DFT-HSE06 gives Bi4CdK4Sr3 in I-42m a calculated energy gap of 0.86 eV.

r2SCAN+rVV10 gives the (001) surface of Ni4Al in I4/m (3.5 Å film) a calculated energy gap of 0.00 eV.

optB88-vdW gives a (101)-oriented Ni4Rh surface in I4/m (9.0 Å thick film) a calculated energy gap of 0.00 eV.

DFT-r2SCAN gives a (100)-oriented Ba4BiI5 surface in Immm (5.2 Å thick film) a calculated energy gap of 1.83 eV.

DFT-HSE06 predicts that the (100) surface of V7Pt in I4/mmm (6.3 Å film) has a calculated energy gap of 0.00 eV.

HSE12s gives AuLaSTe in R-3m (remark: doubtful) a calculated energy gap of 0.27 eV.

mBEEF gives a (100)-oriented As2CuLu surface in P4/nmm (7.6 Å thick film) a calculated energy gap of 0.00 eV.

DFT (LDA) predicts that a (10-11)-oriented Ni2Se3 surface in R-3c (5.0 Å thick film) has a calculated energy gap of 0.00 eV.

DD-RSH-CAM predicts that AlGaIn2O6 in R-3 has a calculated energy gap of 4.67 eV.

LC-ωPBE predicts that FHMg4N2 in Imma has a calculated energy gap of 7.69 eV.

SOGGA predicts that HfMoN4Ti2 in P2/m has a calculated energy gap of 0.00 eV.

MVS predicts that a (11-20)-oriented AuSb surface in R-3m (8.2 Å thick film) has a calculated energy gap of 0.00 eV.